First-principles data

compound; case; method; remark; total electron-impact ionization cross section at 100 eV [Å²]; total electron-impact ionization cross section at 200 eV [Å²]; total electron-impact ionization cross section at 500 eV [Å²]; total electron-impact ionization cross section at 1000 eV [Å²]
gaseous ScCl2(OSiMe3); name: dichloro(trimethylsiloxo)scandium; binary-encounter-Bethe (BEB) theory on G0W0 levels//ωB97X-D3(BJ); not checked against measurements; 23.8; 18.6; 10.8; 6.53